First-principles data

Zn4PSe2I (I-42m, tetragonal) by r2SCAN → formation enthalpy -0.63 eV per atom
TcIn7Ga24P32 (P-43m, cubic) by r2SCANh → formation enthalpy -0.47 eV per atom
Ta3Ir4Al2Sb3 (P-42m, tetragonal) by r2SCAN+rVV10 → formation enthalpy -0.60 eV per atom
Ni3InN (Pm-3m, cubic) by r2SCAN → formation enthalpy -0.14 eV per atom